First-principles data

Within r²SCAN, IrSn2 on O-terminated diamond(110) is found to have an interface energy of 1.77 J/m².
Within r²SCAN, a PtSi/Si(110) Schottky contact, with Sb segregated at the interface is found to have an interface energy of 0.76 J/m².
an InBi/AlGaAs2(001) Schottky contact was studied in r²SCAN, where its interface energy equals 0.42 J/m².
Within r²SCAN, Rh on diamond(110) is found to have an interface energy of 3.82 J/m².
an ErAs/Cd2SeTe(001) Schottky contact was studied in r²SCAN, where its interface energy equals -0.29 J/m².
Cu on AlAs(110) was studied in r²SCAN, where its interface energy equals 1.19 J/m².
Within r²SCAN, a NbGa3/3C-SiC(110) Schottky contact is found to have an interface energy of 2.44 J/m².
Within r²SCAN, InBi on diamond(001) is found to have an interface energy of 4.44 J/m².
a Hf2Pd/Si(110) Schottky contact was studied in r²SCAN, where its interface energy equals 0.29 J/m².
a Ca/β-Ga2O3(100) Schottky contact was studied in r²SCAN, where its interface energy equals -5.14 J/m².
Within r²SCAN, BaSi6 on Ga2AsP(001) is found to have an interface energy of -0.60 J/m².
Within r²SCAN, an AgZn/AlN(0001) Schottky contact is found to have an interface energy of 1.55 J/m².
Within r²SCAN, a TaAl3/AlN(0001) Schottky contact is found to have an interface energy of 1.85 J/m².
Within r²SCAN, a Sn/GaAs(100) Schottky contact is found to have an interface energy of 0.46 J/m².
Within r²SCAN, RhTe on GaN(000-1) is found to have an interface energy of 1.42 J/m².
Within r²SCAN, a TiZn2/H-terminated diamond(100) Schottky contact is found to have an interface energy of 1.71 J/m².
Within r²SCAN, a WIr3/BeTe(001) Schottky contact is found to have an interface energy of 1.73 J/m².
Within r²SCAN, a V2AlC/AlGaN2(000-1) Schottky contact is found to have an interface energy of -0.07 J/m².
a TaSi2/BP(001) Schottky contact was studied in r²SCAN, where its interface energy equals 1.92 J/m².
Within r²SCAN, a Ta2AlC/AlGaAs2(110) Schottky contact is found to have an interface energy of 0.62 J/m².
Within r²SCAN, a TaC/Ge(100) Schottky contact is found to have an interface energy of 1.47 J/m².
a NiSb/GaN(0001) Schottky contact was studied in r²SCAN, where its interface energy equals 1.52 J/m².
a Nb3Ge/ZnS(001) Schottky contact was studied in r²SCAN, where its interface energy equals 0.45 J/m².
Within r²SCAN, a Ni2In3/Si(111) Schottky contact is found to have an interface energy of 0.69 J/m².